1. MoRh6Si (P4/mmm): PET-OMAD-S (machine-learned potential) Voigt–Reuss–Hill shear modulus 137.3 GPa, aggregate Young's modulus Y (VRH) 352.5 GPa, elastic stiffness constant C$_{11}$ 494.2 GPa, elastic stiffness constant C$_{12}$ 129.1 GPa, elastic stiffness constant C$_{13}$ 195.0 GPa, elastic stiffness constant C$_{33}$ 423.7 GPa